Computed values

| Compound | Functional | Remark | ΔE_ads at the bottom of the step, from the free atom (negative for exothermic adsorption) [eV] |
|---|---|---|---|
| single Al atom adsorbed at a close-packed step of Au(100) | PBEsol | the same calculation in r2SCAN+rVV10 missed its lab check on metal adatoms | -4.728 |